DFT results

r2SCAN gives intermetallic Sc6GaSn2 (P-62m) a Sc–Ga nearest-neighbor distance of 2.76 Å and a Sc–Sn nearest-neighbor distance of 2.97 Å.
r2SCAN predicts that intermetallic HfPt2Ag (I4/mmm) has a Hf–Pt nearest-neighbor distance of 2.84 Å and a Pt–Ag nearest-neighbor distance of 2.84 Å.